DFT results

With DFT (r2SCAN), we obtain for an H atom (neighbours Zn at 1.68 Å (which has 3 O), In at 1.98 Å (6 O); nearest O at 2.41 and 2.74 Å) at an O vacancy holding one H (charge 0; as H on metal; the missing O was bonded to 2 In, 1 Ga and 1 Zn; nearest metals In at 1.9 Å, In at 2.1 Å, Zn at 2.2 Å, Ga at 3.3 Å and Ga at 3.4 Å) in InGaZnO4 with an amorphous structure (remark: a learned potential made the glass; it may ionize in a larger cell; this form is never the stable one in HSE06) a net s spin on the atom (in its PAW sphere) of 0.004 electrons.